First-principles data

At the r2SCAN+U shifted to the HSE06 gap level, trigonal Sr3CoTa2O9 in P-3m1 shows a static refractive index n(0) of 2.04, a high-frequency dielectric constant of 4.17, a real refractive index (589 nm) of 2.09, a Δn(λ → ∞) of 0.013, a double refraction for 589 nm light of 0.014 and an Abbe coefficient of 30.
At the r2SCAN level, hexagonal Nb4C3As in P6_3/mmc shows an energy width ΔE of the hyperbolic window of 0.00 eV and a mean interband ε″ (800–2500 nm) of 43.
According to r2SCAN, Sc5Mg2Ir2In in P4/mbm has a NN Sc–Ir separation of 2.60 Å, a NN Sc–In separation of 3.05 Å and a NN Mg–Ir separation of 3.14 Å.
At the r2SCAN level, tetragonal K2IrCl4F2 in I4/mmm shows a ΔE_f of -1.74 eV atom⁻¹.
According to r2SCAN, monoclinic Ca8CuIn2 in C2/m has a bulk elastic modulus of 26 GPa.
According to r2SCAN with spin–orbit coupling, TlNpO4 in C2/c has a valence-band spin splitting of 0.00 meV, a linear-in-k valence-band spin-splitting parameter of 0.00 eV Å, a SOC-induced conduction-band spin splitting of 0.00 meV and a linear spin-splitting coefficient of the conduction band of 0.00 eV Å.
At the HSE06 level, CrF3·3H2O in R3m shows a computed bandgap of 5.71 eV.
According to r2SCAN, the 119Sn Mössbauer spectrum of ScCoSn2 in Cmcm has an isomeric shift of Sn referred to CaSnO3 or SnO2 of 1.73 mm/s, a Mössbauer quadrupole splitting of tin of -1.22 mm/s, a principal EFG component V_zz at the Sn site of 14.3 ×10²¹ V/m² and an asymmetry parameter η of the Sn EFG tensor of 0.41.